Simulation summary

At the DFT-r2SCAN level, V4GaC2 (Cmcm, #63) shows a D(E) averaged from about 0.4 eV below to about 0.4 eV above E_F of 0.599 states/eV per atom.